| compound | space group | system | expt. | functional | remark | result |
|---|---|---|---|---|---|---|
| Zn on Hf's site in free-standing monolayer 1T-HfS2 | - | - | - | r2SCAN+rVV10+SOC | such values missed their lab check | (2+/0) charge transition level above the VBM -0.08 eV; (2+/0) charge transition level below the CBM 1.64 eV; ε(+2/0) vs. vacuum -6.72 eV; (0/2-) charge transition level above the VBM 0.68 eV; (0/2-) charge transition level below the CBM 0.88 eV; ε(0/-2) vs. vacuum -5.96 eV |
| beta-trisilicon tetranitride | - | (V_N–B_Si) defect complex, on the N site with 3 Si neighbours at a mean 1.73 Å, net spin 1 μB at charge -1 and 0 μB at charge -2 | - | r2SCAN | one charge is never the lowest (negative U); the pair isn't bound at some charges; this method missed its lab check | (1-/2-) charge transition level above the VBM 3.90 eV; (1-/2-) charge transition level below the CBM 1.08 eV |
| zinc-blende boron monophosphide | F-43m | Pdᵢ defect | - | r2SCAN with HSE06 band edges | a lower state may be missing; less sure for a partly filled d or f shell | (1+/0) charge transition level above the VBM 0.38 eV; (1+/0) charge transition level below the CBM 1.59 eV |
| MgAl2O4 spinel | Fd-3m | interstitial Pt | - | G0W0 from r2SCAN + r2SCAN relaxation energies | a lower state may be missing; spin-orbit coupling matters here, and is left out; less sure for a partly filled d or f shell; an unsure finite-size correction; the host's gap may be too narrow; the guest may have taken a host atom's site; not converged with the cell's size; not checked against measurements | (4+/2+) charge transition level above the VBM 2.77 eV |
| As on Ga's site in free-standing monolayer GaS | - | - | - | rev-vdW-DF2 | such values missed their lab check | (2+/1+) charge transition level above the VBM -0.20 eV; (2+/1+) charge transition level below the CBM 2.62 eV; ε(+2/+1) vs. vacuum -6.64 eV; (1+/0) charge transition level above the VBM 0.39 eV; (1+/0) charge transition level below the CBM 2.04 eV; ε(+1/0) vs. vacuum -6.06 eV |
| monoclinic hafnium dioxide | P2₁/c | (Liᵢ–Sr_Hf) defect complex, net spin 1 μB at charge 0 and 0 μB at charge -1, in a metastable form at charge -1 | - | DD-r2SCAN | one charge is never the lowest (negative U) | (0/1-) charge transition level above the VBM 1.43 eV; (0/1-) charge transition level below the CBM 5.15 eV |
| wurtzite ZnO | P63mc | C on O's site, net spin 3 μB at charge +1 and 2 μB at charge 0 | - | HSE06 | one charge is never the lowest (negative U) | (1+/0) charge transition level above the VBM 1.30 eV; (1+/0) charge transition level below the CBM 1.24 eV |
| Cr_i in a-SiCN:H ([H] = 39 at.%) | - | mean over cells' lowest sites | - | HSE06 on r2SCAN geometries | not checked against measurements; the glass is a bond-switching model; inside a band | (3+/2+) charge transition level above the VBM -0.62 eV |
| Al₃InP₄ | P-43m | Sn_P defect, an ordered alloy | - | HSE06 | a charge may not be stable; the host's gap may be too narrow; not checked against measurements | (2+/1+) charge transition level above the VBM 0.14 eV; (2+/1+) charge transition level below the CBM 2.26 eV |
| rutile stannic oxide | - | Y_Sn defect, net spin 1 μB at charge 0 and 0 μB at charge -1 | - | HISS | this method missed its lab check | (0/1-) charge transition level above the VBM 1.18 eV; (0/1-) charge transition level below the CBM 2.87 eV |
| cubic zinc(II) sulfide | - | Y_Zn defect | - | r2SCAN with HSE06 band edges + a hydrogenic model with r2SCAN's band mass | the host's gap may be too narrow; this method missed its lab check | (1+/0) charge transition level above the VBM 3.34 eV; (1+/0) charge transition level below the CBM 0.04 eV |
| cristobalite-like GeSe2 | I-42d | interstitial Ta | - | DD-RSH-CAM | a lower state may be missing; spin-orbit coupling matters here, and is left out; less sure for a partly filled d or f shell; a charge may not be stable; this method missed its lab check | (2+/1+) charge transition level above the VBM 1.37 eV; (2+/1+) charge transition level below the CBM 1.48 eV; (1+/0) charge transition level above the VBM 1.54 eV; (1+/0) charge transition level below the CBM 1.31 eV; (2-/3-) charge transition level above the VBM 2.58 eV; (2-/3-) charge transition level below the CBM 0.27 eV |
| bixbyite In2O3 | Ia-3 | Te on O's site, net spin 0 μB at charge +2 and 1 μB at charge +1 | - | r2SCAN | one charge is never the lowest (negative U); this method missed its lab check | (2+/1+) charge transition level above the VBM 1.52 eV; (2+/1+) charge transition level below the CBM 0.15 eV |
| Pb₂ZrTiO₆ (lead zirconate titanate 50/50) | R3m | Pdᵢ defect | - | r2SCAN with HSE06 band edges | a lower state may be missing; less sure for a partly filled d or f shell; a charge may not be stable; the host's gap is unsure | (2+/1+) charge transition level above the VBM 2.16 eV; (2+/1+) charge transition level below the CBM 1.72 eV; (1+/0) charge transition level above the VBM 2.34 eV; (1+/0) charge transition level below the CBM 1.54 eV |
| rock-salt magnesia | - | (V_Mg–Ti_Mg) defect complex, in its lowest form at each charge | - | r2SCAN | not checked against measurements | (0/1-) charge transition level above the VBM 3.49 eV; rate of change with pressure of ET − EV for the (0/-1) level 13 meV/GPa; linear pressure coefficient of E_CBM − ε(0/-1) 48 meV/GPa |
| diamond cubic elemental silicon | - | (Nᵢ–Sb_Si) defect complex, in its lowest form at each charge | - | DD-r2SCAN | - | (1+/0) charge transition level above the VBM 0.39 eV; rate of change with pressure of ET − EV for the (+1/0) level 10 meV/GPa; linear pressure coefficient of E_CBM − ε(+1/0) -27 meV/GPa |
| sphalerite zinc(II) selenide | - | Pb_Zn defect, in its lowest form at each charge | - | HSE06 | not checked against measurements | (2+/1+) charge transition level above the VBM 0.42 eV; rate of change with pressure of ET − EV for the (+2/+1) level -2 meV/GPa; linear pressure coefficient of E_CBM − ε(+2/+1) 74 meV/GPa |
| Zn₄SeS₃ | P-43m | Alᵢ defect, an ordered alloy | - | r2SCAN with HSE06 band edges | a lower state may be missing; the host's gap may be too narrow; the guest may have taken a host atom's site | (1+/1-) charge transition level above the VBM 2.85 eV; (1+/1-) charge transition level below the CBM 0.19 eV |
| HfSiO₄ (hafnium orthosilicate) | I4₁/amd | vanadium dopant on a hafnium site | - | DD-RSH-CAM | less sure for a partly filled d or f shell; this method missed its lab check | (1+/0) charge transition level above the VBM 1.13 eV; (1+/0) charge transition level below the CBM 7.77 eV; (0/1-) charge transition level above the VBM 2.70 eV; (0/1-) charge transition level below the CBM 6.19 eV; (1-/2-) charge transition level above the VBM 5.98 eV; (1-/2-) charge transition level below the CBM 2.92 eV |
| beta-gallia | - | (V_Ga–Ca_Ga) defect complex, on the Ga site with 4 O neighbours at a mean 1.84 Å and the Ga site with 6 O neighbours at a mean 2.00 Å, net spin 2 μB at charge +2 and 1 μB at charge +1, in a metastable form at charge +2 and +1 | - | HSE06 | one charge is never the lowest (negative U); the same atoms are lower as another defect; may be a broken-symmetry spin state | (2+/1+) charge transition level above the VBM 0.21 eV; (2+/1+) charge transition level below the CBM 4.00 eV |
| luzonite-type AlGa₃As₄ | - | Ta_Ga defect, an ordered alloy | - | DD-RSH-CAM | spin-orbit coupling matters here, and is left out; less sure for a partly filled d or f shell; a charge may not be stable | (2+/1+) charge transition level above the VBM 0.22 eV; (2+/1+) charge transition level below the CBM 1.67 eV |
| CaF2 | Fm-3m | Y on Ca's site next to a vacancy of F, in its lowest form at each charge | - | DD-r2SCAN | not checked against measurements | (1+/0) charge transition level above the VBM 10.16 eV; rate of change with pressure of ET − EV for the (+1/0) level 15 meV/GPa; linear pressure coefficient of E_CBM − ε(+1/0) 55 meV/GPa |
| zinc-blende cadmium(II) telluride | - | Ag_Cd defect | CdTe (F-43m): defect level above the valence band 108 meV, or 0.108 eV (for Ag, acceptor), defect level above the valence band 108 meV, or 0.108 eV (for Ag, substitutional acceptor, photoluminescence) | HSE06 | spin-orbit coupling matters here, and is left out; may be too deep; less sure for a partly filled d or f shell | (0/1-) charge transition level above the VBM 0.22 eV; (0/1-) charge transition level below the CBM 1.35 eV |
| Si₂CN₄ (silicon carbodiimide nitride) | Aea2 | Moᵢ defect | - | G0W0 from r2SCAN + r2SCAN relaxation energies | a lower state may be missing; less sure for a partly filled d or f shell; the host's gap may be too narrow; not converged with the cell's size; not checked against measurements | (1+/0) charge transition level above the VBM 2.68 eV; (0/1-) charge transition level above the VBM 4.20 eV |